Computed values

We ran DFT (r2SCAN) on O7 P1 Sr2 V1 [No. 8] and found that its hole mass (at 3° from c) is 5.2 m_e, its hole mass (along b) is 9.2 m_e and its hole mass (at 3° from the normal to the bc plane) is 38 m_e.
When Ge1 O5 Sr3 [No. 130] is calculated with DFT (r2SCAN), the hole mass (in the ab plane) is 2.0 m_e and the hole mass (along c) is 8.3 m_e.
We ran DFT (r2SCAN) on Am2 Nb1 O7 Sc1 [No. 74] and found that its hole mass (along b) is 1.2 m_e, its hole mass (along c) is 2.8 m_e and its hole mass (along a) is 3.6 m_e.
When Au1 F5 Hg1 [No. 2] is calculated with r2SCAN+rVV10, the hole mass (at 24° from the normal to the bc plane) is 0.89 m_e, the hole mass (at 21° from the normal to the ab plane) is 1.7 m_e and the hole mass (at 12° from b) is 3.5 m_e.